Calculated properties

HSE06 predicts that an Y-for-Hf substitution next to a N-for-O substitution in monoclinic hafnium oxide in P2_1/c (charge +3, spin 1/2, on the O site with 3 Hf at a mean 2.08 Å, about C1 symmetry, nucleus: Hf with 7 O at 2.03 to 2.31 Å, 3.08 Å from the atom with the most spin) (remark: the isotropic part lacks core polarization) has a ¹⁷⁷Hf A-tensor eigenvalue of smallest magnitude of 19.1 MHz, a ¹⁷⁷Hf principal hyperfine coupling constant (middle by magnitude) of 19.4 MHz and a largest-magnitude principal value of the ¹⁷⁷Hf hyperfine tensor of 25.1 MHz.